second transition state in the aqueous cleavage of the Si-N bond of Si(NH2)3-NHSi(CH3)3 (a cluster model of SiCN) by acid hydrolysis with H3O⁺, 3 further explicit waters, etchant at 1 mol/L, associative path; at this point: H transfer; ωB97M-V/SMD//B3LYP-D4; Wiberg bond index of the Si–N bond to the leaving group 0.69; IAO-derived charge of the silicon center 1.71 e; IAO partial charge of the leaving nitrogen atom -1.15 e
(111) face of silicon whose topmost atoms each carry a single hydrogen atom, O atom (in C5H9O2; bonded to H and C; donating an H bond to O) of reacted acetylacetone (enol) (turned into C5H9O2 (with H from the slab, on Si)), surface coverage 0.87 nm⁻²; HSE06 ΔSCF on r²SCAN+rVV10 geometries (remark: other products may be lower); O 1s XPS binding energy referred to the vacuum level of the surface before adsorption and calibrated to a single measured peak 537.34 eV
pair of neutral Cs and Pt atoms in vacuum, state: lowest found, energy reference: free atoms; scalar-relativistic r²SCAN (remark: not checked against measurements); interaction energy at a separation of 0.4 Å 8996.8 eV; interaction energy at a separation of 0.45 Å 6282.3 eV; interaction energy at a separation of 0.5 Å 4543.2 eV; interaction energy at a separation of 0.6 Å 2533.8 eV; interaction energy at a separation of 0.7 Å 1463.0 eV; interaction energy at a separation of 0.8 Å 879.7 eV
fluorinated (0001) face of wurtzite-phase ZnO carrying 5.6 bridging fluorine atoms per square nanometer, after adsorbing 3.7 molecules of HF per square nanometer, removal of one surface atom as ZnF2(g), in-plane supercell area: 1.08 nm2; r²SCAN+rVV10 (remark: not checked against measurements; a rebuilt layer, which a real surface needn't reach; an upper bound; the polar slab has an unscreened field); removal energy of the most easily removed site found, with surface species providing any ligands 4.26 eV
surface step TaH2* + H* ⟶ TaH* + H2* on TaSi2(10-12) terminated by Si; rev-vdW-DF2 (remark: this method puts whole depositions too far uphill; the surface itself rearranges); ΔE_rxn (species adsorbed separately) 0.88 eV
single O-for-Ta substitution in the uppermost atomic plane of Ta(110), relaxed O position: off-site; BEEF-vdW on rescaled rev-vdW-DF2 geometries (remark: the same calculation in rev-vdW-DF2 missed its lab check on pure metals; metastable, as the impurity lies lower away from the site); O-for-Ta substitutional energy with μ(O) = E(H2O, gas) − E(H2, gas) and μ(Ta) = E(solid Ta) per atom -1.19 eV; segregation energy E_seg with respect to the same type of site at a depth of 4.6 Å (negative if this site is favoured) -1.97 eV
β-Si3N4(0001) with 6.0 NH2 and 6.0 NH per nm², etch step (*N)2Si(OH)2 + H2O(g) → (*N)Si(OH)3 + *NH (H2O breaking the Si-N back bond; once the site has reacted with 1 H2O; the site also has a dative bond to *NH2), 1.50 nm² cell; r²SCAN+rVV10; r(Si-O) at the TS, bond formed 1.91 Å; r(N-H) at the TS, bond formed 1.60 Å; r(O-H) at the TS, bond broken 1.05 Å; r(Si-N) at the TS, bond broken 2.48 Å; lower bound on the imaginary frequency of the transition state 245 cm⁻¹
bare GaAs(110), surface As atom (bonded to 3 Ga, and to Hf of the adsorbate; 0.3 Å below the adsorbate-free surface's top heavy atom; one of 2 alike) beside the adsorbed product of the step Hf(NMe2)4 → Hf(NMe2)3* + NMe2*, coverage 0.74 per nm²; PBEsol ΔSCF on r²SCAN+rVV10 geometries (remark: its lab check passed, but had no case like this; the product may have lower forms); arsenic 3d5/2 core-electron binding energy shift (ΔCEBE) from the same level in the substrate -0.04 eV
bare NiSi(010), in the setting Pnma, whose b is the shortest axis, In atom (bonded to Ni of the surface) of reacted InCl3 (split into In (on Ni) and 3 × Cl (on Si)), coverage 0.89 per nm²; r²SCAN ΔSCF on r²SCAN+rVV10 geometries (remark: not checked against measurements; the thin slab distorts; the surface is metastable, as it has a lower form; other products may be lower); In 3d5/2 CLS relative to In coordinated to 3 Cl in an isolated InCl3 molecule, with the pre-adsorption surface work function added -4.23 eV; initial-state In 3d5/2 CLS vs In bonded to 3 Cl in InCl3(g), after adding Φ of the adsorbate-free surface -1.22 eV; final-state (FS) term of the In 3d5/2 CLS (ref. In bound to 3 Cl in InCl3 gas, adsorbate-free surface WF added) -3.01 eV
the reaction SiH3CH3* → SiH2CH3* + H* on Si-terminated CoSi2(111); harmonic transition-state theory on RPBE//rev-vdW-DF2; log10 of the reverse rate coefficient in s⁻¹ per surface site at 300 °C, for unit coverages of the reacting species 2.2; log10 of the reaction probability per incident gas molecule at 300 °C -8.8
oxidative addition reaction [Rh(acac)] + NH3 → [RhH(acac)(NH2)] in the gas phase, acac: acetylacetonate; PW6B95-D3(BJ)//ωB97X-D3(BJ) (remark: the same calculation in ωB97M-V missed its lab check on transition metals' reaction enthalpies; a ground state's spin is unsure); H(products) − H(reactants) at 298 K -69.0 kJ mol⁻¹
bare NiAl(110), C atom (bonded to 3 H and N; one of 6 alike) of intact adsorbed SiH(NMe2)3, coverage 1.08 per nm²; r²SCAN ΔSCF on r²SCAN+rVV10 geometries (remark: its lab check passed, but had no case like this; at best metastable, as a reacted form is lower; the hole is probably overscreened in this small cell); EB(C 1s) (EF = 0, calibrated to one experimental line) 286.26 eV
SnNiLu (Pnma, #62), after r2SCAN structural relaxation, unit cell with b < a < c; PBEsol + Boltzmann transport with a constant relaxation time (remark: the same calculation in r2SCAN missed its lab check on Hall coefficients for a constant mean free path); weak-field ordinary Hall coefficient at 295 K with the magnetic field along the a axis 6.83 ×10⁻¹⁰ m³/C; ordinary Hall effect (OHE) coefficient in a weak b-axis magnetic field at 295 K (negative for electrons) 0.072 ×10⁻¹⁰ m³/C; low-field ordinary Hall coefficient RH at 295 K for B ∥ c 2.98 ×10⁻¹⁰ m³/C; ordinary RH at 295 K (low-field limit, directional average, negative if electron-like) 3.29 ×10⁻¹⁰ m³/C
the gas-phase reaction SiCl3CH2CHCH2 → SiCl3CHCHCH2 + H; a collision-limit estimate on r²SCAN-D4//PBE0-D3(BJ) with Lindemann falloff (remark: not checked against measurements); upper bound on the rate constant as log10(k/s⁻¹), 300 °C, 100 Pa N2 -13.6
gaseous tfac, name: the neutral radical of the trifluoroacetylacetonato ligand; r²SCAN-D4//ωB97X-D3(BJ) (remark: not checked against measurements); vertical IE 9.72 eV; IP_ad (cation rearranges during geometry optimization) 8.96 eV; VEA 3.13 eV; first VDE of the corresponding monoanion 3.66 eV
gaseous SiCpF2, name: (cyclopentadienyl)difluorosilicon; ωB97M-V//ωB97X-D3(BJ) (remark: not checked against measurements); vertical IE 8.66 eV; IP_ad (cation rearranges during geometry optimization) 6.55 eV; VEA 1.32 eV; AEA (anion rearranges) 2.36 eV; vertical electron detachment energy of the rearranged anion 3.07 eV
Si(001)-(2×1) with SB steps having rebonded edges and H passivation away from the reaction site, reaction SiH4(g) → SiH3* + H* (dissociative adsorption; SiH3 goes to the Ge atom and H to the Si atom) at two neighbouring rebonded atoms at a step's foot (bare Si and bare Ge), 4.73 nm² simulation cell; r²SCAN+rVV10 (remark: not checked against measurements); adsorption energy prior to reaction, negative for binding -0.32 eV; energy change on going from the separated reactants to the product -2.29 eV
elementary step Al(C2H5)I* + * → AlI* + C2H5* on Al-terminated Al3Ti(110); harmonic transition-state theory on optB88-vdW//rev-vdW-DF2 (remark: the same calculation in rev-vdW-DF2 missed its lab check on barriers); log10 kf(200 °C) in s⁻¹ 7.7; log10 kf(300 °C) in s⁻¹ 8.5; log10 kf(400 °C) in s⁻¹ 9.0; log10 of the reverse rate coefficient in s⁻¹ per surface site at 300 °C, for unit coverages of the reacting species 12.3
gaseous Si(NHSiMe3), name: (trimethylsilylamido)silicon; ωB97X-D3(BJ); central Si partial charge (Hirshfeld) 0.08 e; Hirshfeld charge on the trimethylsilylamido ligand -0.08 e; Hirshfeld spin population on the central Si atom 0.86; Hirshfeld spin population on the trimethylsilylamido ligand 0.14
CoCl2(10-14) with one added CoCl2 unit, reaction Co* + 2 Cl* + Hacac(g) → CoCl(acac)(g) + HCl(g) at the added Co atom (originally bonded to 4 Cl), 1.49 nm² cell; r²SCAN+rVV10 (remark: this method missed its lab check on which materials etch); overall reaction energy per atom removed 1.02 eV
N_i at the RuAl(110)/Ti(0001) CSL interface, one solute atom per 1.26 nm², with Ti strained -2.2% and -4.2% to fit a 10:18 surface-cell match at 5.3° rotation; DFT (PBEsol) (remark: not checked against measurements; an idealized interface, with no sites tried inside the Ti); E_seg at the most stable site, relative to a bulk RuAl interstitial site (negative = bound) -2.47 eV
gaseous WI6⁻, doublet, anion of: tungsten hexaiodide; ωB97X-D3(BJ); distance from the tungsten centre to a ligand iodine atom 2.664 Å; smallest ∠(I–W–I) 90 °; largest iodine–tungsten–iodine bond angle 180 °
hydroxylated (0001) surface of hexagonal La2O3 with 10.0 OH groups per nm², reaction O-Hf(C5H5)(NMe2)2* + H2O → O-Hf(C5H5)(NMe2)(OH)* + HNMe2 (co-reactant's ligand exchange; following O-H* + HfCp(NMe2)3 → O-Hf(C5H5)(NMe2)2* + HNMe2; the grafted Hf is bonded to one O and one OH of the surface), 1.20 nm² simulation cell; r²SCAN+rVV10 (remark: other bonds change too); Hf-O bond length of the newly formed bond in the product 2.12 Å
tmeda adsorbed on Al/Co-terminated CoAl(110), tmeda: tetramethylethylenediamine; rev-vdW-DF2; ZPE change on adsorption 0.05 eV; net QTAIM charge on the adsorbate -0.21 e; adsorption-induced work function change at a coverage of one adsorbate per 0.91 nm² -1.82 eV; maximum harmonic vibrational wavenumber of the adsorbate 3023 cm⁻¹
Ga2Se3 (monolayer, structure type α-In2Se3), at -1% biaxial strain, in a form with sixfold metals and the middle anion moved along a lattice vector, on the polar form's lattice; r2SCAN meta-GGA (remark: not checked against measurements); total energy referenced to the polar state 35.65 meV per 5-atom cell
Cl interstitial defect in a low-density amorphous InGaZnO4 network (4.75 g cm⁻³), where at charge -1 it settles as chloride, Cl forming 2.56 Å and 2.74 Å bonds to In, Fermi level at the bottom of the conduction band, ½Cl2 as the reference state; HSE06 hybrid DFT (remark: a learned potential made the glass; not checked against measurements; one site in one model); E^f (q = -1) -1.88 eV
isolated slab with 8 metal-atom layers built from bulk P42/nmc HfO2 in the (112) orientation, orientation given for a 3.6 × 3.6 × 5.2 Å bulk cell, excess oxygen bound as peroxide, 1 O per 36 Å² cell on each surface; HSE06 on r²SCAN+rVV10 geometries (remark: this method missed its lab check; the k-mesh can miss a band edge); bulk-referenced IP of the surface with the higher vacuum energy 9.41 eV; IP (bulk VBM, lower-vacuum-level side) 8.28 eV
(101) face of alpha-cristobalite SiO2 carrying 4.9 hydroxyls per square nanometre as single silanols, Nb atom (bonded to 5 F, and to O of the surface) of intact adsorbed NbF5, surface coverage 0.61 nm⁻²; HSE06 ΔSCF on r²SCAN+rVV10 geometries (remark: not checked against measurements; less sure, as electrons probably drifted into a level that the hole pulls down; less sure for a transition metal in a compound); EB(Nb 3d5/2) − EB(Nb 3d5/2 of Nb bonded to 5 F in gas-phase NbF5) -1.21 eV
the gas-phase reaction SnMe3(tBu) → SnMe3 + tBu; PBE0-D3(BJ); reactant Sn-C distance to the leaving group 2.182 Å; Wiberg-Mayer bond order to the leaving group (total) 0.80; relaxed force constant of the breaking bond 190 N/m; atoms-in-molecules (AIM) charge on the leaving ligand in the reactant -0.37 e; vertical electronic dissociation energy (unrelaxed fragments) 282 kJ mol⁻¹
gas-phase dissociative ionization e⁻ + SiH2(NHtBu) → SiH2 + NHtBu⁺ (rearranged) + 2 e⁻; B2GP-PLYP-D3(BJ)//ωB97X-D3(BJ) (remark: not checked against measurements); 0 K thermochemical threshold energy 8.22 eV
bcc-Mo bicrystal, asymmetric Σ23 (5 -14 3)/(-5 -13 6), 40.5°, with O interstitial at the boundary, ML-potential energy ranking 45 of 86 (1 = lowest energy), solute loading 0.66 atoms per nm²; LAK + Landauer transport (remark: the same calculation in r2SCAN missed its lab check on pure metals' clean boundaries); added area-specific resistance vs. the undoped boundary 0.039 fΩ m²; specific resistance (resistance × area) 1.01 fΩ m²; mean electron reflection probability for incidence from the (5 -14 3) grain 54.7 %; mean electron reflection probability for incidence from the (-5 -13 6) grain 53.9 %; areal Landauer conductance 0.5356 ×10¹⁵ S/m²
Ta4 cluster adsorbed on clean AlN(10-10), energetically preferred flat adsorption geometry; r²SCAN+rVV10 (remark: the program warned about an electronic state; the flat form isn't level); shortest Ta-Ta distance in the cluster 2.49 Å; shortest distance to a surface N atom 1.98 Å; net atomic charge summed over the cluster, Bader method 1.11 e; cluster net spin magnetic moment from Hirshfeld analysis 0.7 μ_B; metal–support adhesion energy of the whole cluster, with the free cluster held in its adsorbed shape (positive if bound) 13.69 eV